{"formula": "As1 Cu1 Na2", "sg": "Cmcm", "xc": "SOGGA", "VRH shear modulus G [GPa]": 20.72, "E_VRH [GPa]": 51.70, "VRH Poisson's ratio": 0.248, "longitudinal sound velocity v_l (polycrystalline) [km s⁻¹]": 4.055, "polycrystalline shear wave velocity [km s⁻¹]": 2.348, "Debye temperature from elastic constants [K]": 284.1}
{"formula": "Ti2NbRu3", "sg": "P4/mmm", "xc": "MACE-MPA-0 (machine-learned potential)", "VRH shear modulus G [GPa]": 72.98, "E_VRH [GPa]": 196.9, "c11 [GPa]": 366.3, "c12 [GPa]": 130.5, "c13 [GPa]": 162.9, "c33 [GPa]": 312.8}
{"formula": "Al1 As4 Ca4 Ga3 O4", "sg": "Cm", "xc": "MACE-MPA-0+D3(BJ) (machine-learned potential)", "VRH shear modulus G [GPa]": 36.18, "E_VRH [GPa]": 92.61, "highest zone-center phonon frequency of the computed cell [cm-1]": 689.5, "excess enthalpy over a mechanical mixture of P63mc CaAlAsO and P63mc CaGaAsO [meV per atom]": 2.933, "VRH Poisson's ratio": 0.280, "longitudinal sound velocity v_l (polycrystalline) [km s⁻¹]": 5.269}
{"formula": "In2 Mg1 O6 Sn1", "sg": "R3", "xc": "MACE-MPA-0 (machine-learned potential)", "VRH shear modulus G [GPa]": 68.64, "E_VRH [GPa]": 177.7, "c11 [GPa]": 259.7, "c12 [GPa]": 119.1, "c13 [GPa]": 86.83, "c33 [GPa]": 206.9}
{"formula": "Pt6Ge3Si", "sg": "Amm2", "xc": "PET-OMat-S (machine-learned potential)", "VRH shear modulus G [GPa]": 51.29, "E_VRH [GPa]": 139.7, "VRH Poisson's ratio": 0.361, "longitudinal sound velocity v_l (polycrystalline) [km s⁻¹]": 4.039, "polycrystalline shear wave velocity [km s⁻¹]": 1.882, "Debye temperature from elastic constants [K]": 249.1}
{"formula": "tetragonal SrTiO3", "sg": "I4/mcm", "xc": "GGA-PBEsol", "VRH shear modulus G [GPa]": 78.56, "E_VRH [GPa]": 206.0, "c11 [GPa]": 318.8, "c12 [GPa]": 92.34, "c13 [GPa]": 119.2, "c33 [GPa]": 341.1, "observed": "SrTiO3 (Pm-3m): shear modulus = 116.8 GPa, Young's modulus = 267 GPa"}
{"formula": "O3 Pb1 Si1", "sg": "Pm-3m", "xc": "AM05", "VRH shear modulus G [GPa]": 135.9, "E_VRH [GPa]": 339.1, "c11 [GPa]": 315.7, "c12 [GPa]": 178.3, "c44 [GPa]": 214.1, "VRH Poisson's ratio": 0.248, "observed": "O3 Pb1 Si1 (amorphous): Young's modulus = 44.08 GPa"}
{"formula": "Pd2AgCuIn", "sg": "R3m", "xc": "PET-OMAD-S (machine-learned potential)", "VRH shear modulus G [GPa]": 38.88, "E_VRH [GPa]": 106.1, "c11 [GPa]": 176.5, "c12 [GPa]": 102.6, "c13 [GPa]": 98.83, "c33 [GPa]": 234.7}
{"formula": "Hg4 Mg2 S1 Se5", "sg": "P1", "xc": "PET-MAD-S 1.6 (machine-learned potential)", "VRH shear modulus G [GPa]": 14.24, "E_VRH [GPa]": 38.84, "highest zone-center phonon frequency of the computed cell [cm-1]": 314.3, "excess enthalpy over a mechanical mixture of Cm MgHg2S3 and Cm MgHg2Se3 [meV per atom]": 3.748, "VRH Poisson's ratio": 0.364, "longitudinal sound velocity v_l (polycrystalline) [km s⁻¹]": 3.244}
{"formula": "Al1 As1 O4", "sg": "Cmmm", "xc": "MACE-MPA-0 (machine-learned potential)", "VRH shear modulus G [GPa]": 135.3, "E_VRH [GPa]": 332.2, "VRH Poisson's ratio": 0.228, "longitudinal sound velocity v_l (polycrystalline) [km s⁻¹]": 8.836, "polycrystalline shear wave velocity [km s⁻¹]": 5.246, "Debye temperature from elastic constants [K]": 821.2}
{"formula": "Li4 Mg2 S7 Se1 Sn2", "sg": "P1", "xc": "SevenNet-0 (machine-learned potential)", "VRH shear modulus G [GPa]": 14.31, "E_VRH [GPa]": 37.42, "highest zone-center phonon frequency of the computed cell [cm-1]": 335.4, "excess enthalpy over a mechanical mixture of Pc Li2MgSnS4 and Pc Li2MgSnSe4 [meV per atom]": 0.228, "VRH Poisson's ratio": 0.307, "longitudinal sound velocity v_l (polycrystalline) [km s⁻¹]": 4.327}
{"formula": "Fe1 Pt1 Sb2 Ti2", "sg": "I-42d", "xc": "MACE-MPA-0 (machine-learned potential)", "VRH shear modulus G [GPa]": 49.27, "E_VRH [GPa]": 134.0, "c11 [GPa]": 239.6, "c12 [GPa]": 121.3, "c13 [GPa]": 115.4, "c33 [GPa]": 253.3}
{"formula": "Al1 In2 N2 P1", "sg": "Imm2", "xc": "r²SCAN", "VRH shear modulus G [GPa]": 56.29, "E_VRH [GPa]": 146.2, "VRH Poisson's ratio": 0.299, "longitudinal sound velocity v_l (polycrystalline) [km s⁻¹]": 6.114, "polycrystalline shear wave velocity [km s⁻¹]": 3.275, "Debye temperature from elastic constants [K]": 426.5}
{"formula": "Ca1 O8 Sr3 Zn4", "sg": "Pm", "xc": "rigid-ion Morse (force field)", "VRH shear modulus G [GPa]": 42.86, "E_VRH [GPa]": 111.4, "highest zone-center phonon frequency of the computed cell [cm-1]": 762.4, "excess enthalpy over a mechanical mixture of Pnma SrZnO2 and Pnma CaZnO2 [meV per atom]": 11.22, "VRH Poisson's ratio": 0.300, "longitudinal sound velocity v_l (polycrystalline) [km s⁻¹]": 5.303}
{"formula": "W4Ge3Si5", "sg": "Amm2", "xc": "PET-OMat-S (machine-learned potential)", "VRH shear modulus G [GPa]": 143.0, "E_VRH [GPa]": 345.1, "VRH Poisson's ratio": 0.207}
{"formula": "Ir1 Pd3 Pt4", "sg": "I4/mmm", "xc": "PET-OMat-S (machine-learned potential)", "VRH shear modulus G [GPa]": 67.46, "E_VRH [GPa]": 183.5, "c11 [GPa]": 280.7, "c12 [GPa]": 191.7, "c13 [GPa]": 186.7, "c33 [GPa]": 278.0}
{"formula": "C2 N2 Ta1 Ti3", "sg": "R-3m", "xc": "SevenNet-l3i5 (machine-learned potential)", "VRH shear modulus G [GPa]": 162.2, "E_VRH [GPa]": 414.5, "c11 [GPa]": 513.4, "c12 [GPa]": 209.7, "c13 [GPa]": 207.7, "c33 [GPa]": 519.7}
{"formula": "Au1 Pt4", "sg": "C2/m", "xc": "PET-OMat-S (machine-learned potential)", "VRH shear modulus G [GPa]": 39.15, "E_VRH [GPa]": 110.9, "VRH Poisson's ratio": 0.416, "longitudinal sound velocity v_l (polycrystalline) [km s⁻¹]": 3.660, "polycrystalline shear wave velocity [km s⁻¹]": 1.389, "Debye temperature from elastic constants [K]": 186.2}
{"formula": "Ag1 Cu5 Pt4", "sg": "P4/mmm", "xc": "PET-MAD-S 1.6 (machine-learned potential)", "VRH shear modulus G [GPa]": 61.09, "E_VRH [GPa]": 163.3, "c11 [GPa]": 252.5, "c12 [GPa]": 110.1, "c13 [GPa]": 147.0, "c33 [GPa]": 190.6}
{"formula": "Ge1 O8 Si1 Sr4", "sg": "Cmmm", "xc": "rigid-ion Morse (force field)", "VRH shear modulus G [GPa]": 55.94, "E_VRH [GPa]": 147.1, "highest zone-center phonon frequency of the computed cell [cm-1]": 853.5, "excess enthalpy over a mechanical mixture of I4/mmm Sr2SiO4 and I4/mmm Sr2GeO4 [meV per atom]": -0.624, "VRH Poisson's ratio": 0.315, "longitudinal sound velocity v_l (polycrystalline) [km s⁻¹]": 6.206}
{"formula": "Ca8Cu3Ni", "sg": "Pm", "xc": "PET-OMat-S (machine-learned potential)", "VRH shear modulus G [GPa]": 11.98, "E_VRH [GPa]": 31.09, "highest zone-center phonon frequency of the computed cell [cm-1]": 191.6, "excess enthalpy over a mechanical mixture of Pnma Ca2Ni and Pnma Ca2Cu [meV per atom]": -0.335, "VRH Poisson's ratio": 0.298, "longitudinal sound velocity v_l (polycrystalline) [km s⁻¹]": 3.957}
{"formula": "Cd2 S3 Se1 Zn2", "sg": "Fmm2", "xc": "GGA-PBEsol", "VRH shear modulus G [GPa]": 23.33, "E_VRH [GPa]": 62.64, "VRH Poisson's ratio": 0.342}
{"formula": "Au2 Ni1 Sb6", "sg": "P-31m", "xc": "PET-OMat-S (machine-learned potential)", "VRH shear modulus G [GPa]": 27.66, "E_VRH [GPa]": 73.63, "c11 [GPa]": 112.7, "c12 [GPa]": 54.17, "c13 [GPa]": 59.58, "c33 [GPa]": 85.44}
{"formula": "Au1 Cu2 Sn4", "sg": "R-3m", "xc": "PET-OMat-S (machine-learned potential)", "VRH shear modulus G [GPa]": 20.37, "E_VRH [GPa]": 55.62, "c11 [GPa]": 94.59, "c12 [GPa]": 64.02, "c13 [GPa]": 48.18, "c33 [GPa]": 110.1}